Computed values

## Ag1 As1 Fr2 I6 (Fm-3m)
r2SCAN+rVV10 shifted to the HSE06 gap results
direct absorption at 589 nm: 19 per μm
efficiency of an ideal solar cell 0.5 μm thick by direct absorption: 9.1 %

## full-Heusler Fe2TiGe (Fm-3m)
r2SCAN shifted to the HSE06 gap results
direct absorption at 589 nm: 9.4 per μm
efficiency of an ideal solar cell 0.5 μm thick by direct absorption: 26.9 %

## Ba2 H6 Na1 Tc1 (Fm-3m)
r2SCAN shifted to the HSE06 gap results
direct absorption at 589 nm: 0.00 per μm
efficiency of an ideal solar cell 0.5 μm thick by direct absorption: 9.0 %

## Ba2FeWO6 (Immm)
r2SCAN+U shifted to the HSE06 gap results
direct absorption at 589 nm: 0.0051 per μm
efficiency of an ideal solar cell 0.5 μm thick by direct absorption: 10.4 %

## Rh1 Sb1 Te1 (P213)
r2SCAN shifted to the HSE06 gap results
direct absorption at 589 nm: 44 per μm
efficiency of an ideal solar cell 0.5 μm thick by direct absorption: 20.4 %

## Th3P4-type trihafnium tetranitride
r2SCAN shifted to the HSE06 gap results
direct absorption at 589 nm: 0.015 per μm
efficiency of an ideal solar cell 0.5 μm thick by direct absorption: 4.8 %

## TaSBr (F-43m)
r2SCAN shifted to the HSE06 gap results
direct absorption at 589 nm: 7.9 per μm
efficiency of an ideal solar cell 0.5 μm thick by direct absorption: 17.8 %

## Ag1 Bi1 Sr2 (Fm-3m)
r2SCAN+rVV10 shifted to the HSE06 gap results
direct absorption at 589 nm: 34 per μm
efficiency of an ideal solar cell 0.5 μm thick by direct absorption: 0.1 %

## Ba2 O6 Pa1 W1 (Fm-3m)
r2SCAN+U shifted to the HSE06 gap results
direct absorption at 589 nm: 0.022 per μm
efficiency of an ideal solar cell 0.5 μm thick by direct absorption: 10.6 %

## Cu3 Na1 Te4 Zr1 (P-43m)
r2SCAN+rVV10 shifted to the HSE06 gap results
direct absorption at 589 nm: 0.00 per μm
efficiency of an ideal solar cell 0.5 μm thick by direct absorption: 5.7 %

## Hg3 Mn1 Te4 (P-43m)
r2SCAN+rVV10 shifted to the HSE06 gap results
direct absorption at 589 nm: 15 per μm
efficiency of an ideal solar cell 0.5 μm thick by direct absorption: 24.9 %

## SrMnO3 (strontium manganese trioxide) (Pm-3m)
r2SCAN+U shifted to the HSE06 gap results
direct absorption at 589 nm: 0.050 per μm
efficiency of an ideal solar cell 0.5 μm thick by direct absorption: 12.8 %

## Al1 Fe1 Ru1 Ta1 (F-43m)
r2SCAN shifted to the HSE06 gap results
direct absorption at 589 nm: 32 per μm
efficiency of an ideal solar cell 0.5 μm thick by direct absorption: 27.7 %

## Li1 Ru1 Sb1 Zr1 (F-43m)
r2SCAN shifted to the HSE06 gap results
direct absorption at 589 nm: 0.00 per μm
efficiency of an ideal solar cell 0.5 μm thick by direct absorption: 9.8 %

## As3 K6 Nb1 O1 (P213)
r2SCAN+rVV10 shifted to the HSE06 gap results
direct absorption at 589 nm: 15 per μm
efficiency of an ideal solar cell 0.5 μm thick by direct absorption: 21.0 %

## ordered In0.25Ga0.75Sb (P-43m)
r2SCAN+rVV10 shifted to the HSE06 gap results
direct absorption at 589 nm: 33 per μm
efficiency of an ideal solar cell 0.5 μm thick by direct absorption: 15.1 %

## Ho1 Pt1 Sb1 (F-43m)
r2SCAN shifted to the HSE06 gap results
direct absorption at 589 nm: 25 per μm
efficiency of an ideal solar cell 0.5 μm thick by direct absorption: 23.0 %

## In1 Np1 O6 Rb2 (Fm-3m)
r2SCAN shifted to the HSE06 gap+SOC results
direct absorption at 589 nm: 0.00 per μm
efficiency of an ideal solar cell 0.5 μm thick by direct absorption: 10.8 %

## Ce1 Pt1 Sb1 (F-43m)
r2SCAN+rVV10 shifted to the HSE06 gap results
direct absorption at 589 nm: 23 per μm
efficiency of an ideal solar cell 0.5 μm thick by direct absorption: 26.0 %

## LiThPdIn (F-43m)
r2SCAN shifted to the HSE06 gap+SOC results
direct absorption at 589 nm: 69 per μm
efficiency of an ideal solar cell 0.5 μm thick by direct absorption: 2.2 %

## At6 K2 Ti1 (Fm-3m)
r2SCAN+rVV10 shifted to the HSE06 gap results
direct absorption at 589 nm: 55 per μm
efficiency of an ideal solar cell 0.5 μm thick by direct absorption: 30.1 %

## Br12 Cs4 Mn3 Tl1 (Im-3m)
r2SCAN+U+rVV10 shifted to the HSE06 gap results
direct absorption at 589 nm: 9.2 per μm
efficiency of an ideal solar cell 0.5 μm thick by direct absorption: 11.7 %

## cubic perovskite cesium tribromogermanate
r2SCAN+rVV10 shifted to the HSE06 gap results
direct absorption at 589 nm: 13 per μm
efficiency of an ideal solar cell 0.5 μm thick by direct absorption: 26.9 %

## Bi1 Ga1 Mg1 (F-43m)
r2SCAN+rVV10 shifted to the HSE06 gap results
remark: The value of refractive_index_at_long_wavelengths lies beyond what a crystal can have, so it's doubtful
direct absorption at 589 nm: 130 per μm
efficiency of an ideal solar cell 0.5 μm thick by direct absorption: 9.9 %

## Cu3 Mn1 S4 (P-43m)
r2SCAN shifted to the HSE06 gap results
direct absorption at 589 nm: 27 per μm
efficiency of an ideal solar cell 0.5 μm thick by direct absorption: 22.4 %

## NbNiGa (F-43m)
r2SCAN shifted to the HSE06 gap results
direct absorption at 589 nm: 66 per μm
efficiency of an ideal solar cell 0.5 μm thick by direct absorption: 1.6 %

## Fe1 Ge1 Ru1 Ti1 (F-43m)
r2SCAN shifted to the HSE06 gap results
direct absorption at 589 nm: 11 per μm
efficiency of an ideal solar cell 0.5 μm thick by direct absorption: 27.8 %

## spinel Lu2CdS4
r2SCAN shifted to the HSE06 gap results
direct absorption at 589 nm: 0.00 per μm
efficiency of an ideal solar cell 0.5 μm thick by direct absorption: 11.9 %

## CoBe4Ga (F-43m)
r2SCAN shifted to the HSE06 gap results
direct absorption at 589 nm: 50 per μm
efficiency of an ideal solar cell 0.5 μm thick by direct absorption: 0.1 %

## half-Heusler ScNiBi
r2SCAN shifted to the HSE06 gap results
direct absorption at 589 nm: 43 per μm
efficiency of an ideal solar cell 0.5 μm thick by direct absorption: 1.4 %

## Cl6 Rb2 W1 (C2/m)
r2SCAN+U+rVV10 shifted to the HSE06 gap results
direct absorption at 589 nm: 0.00 per μm
efficiency of an ideal solar cell 0.5 μm thick by direct absorption: 9.1 %

## Bi2 Mg1 S4 (Fd-3m)
r2SCAN+rVV10 shifted to the HSE06 gap results
direct absorption at 589 nm: 0.00 per μm
efficiency of an ideal solar cell 0.5 μm thick by direct absorption: 4.5 %